ZrTiC in C2/m; DFT-r2SCAN; formation energy -0.7 eV/atom
ordered In0.8Ga0.2As0.8Sb0.2 in I-4m2; DFT (LDA) (remark: doubtful: it includes the strain energy of another functional's geometry); formation energy -0.2 eV/atom
Rb2Te5 in C2/m; DFT-r2SCAN; formation energy -0.7 eV/atom
Pt3Ir5 in P4/mmm; MACE-MPA-0 (machine-learned potential); formation energy 0.1 eV/atom
NiIn5 in P4/mmm; DFT (LDA) (remark: doubtful: it includes the strain energy of another functional's geometry); formation energy 0.0 eV/atom
ZrCdAg2Te4 in I-42m; DFT (LDA) (remark: doubtful: it includes the strain energy of another functional's geometry); formation energy -0.2 eV/atom
RhLa2 in Fm-3m; DFT-HSE06; formation energy -0.6 eV/atom
Ge3SeS5 in R3; SCAN+rVV10; formation energy -0.3 eV/atom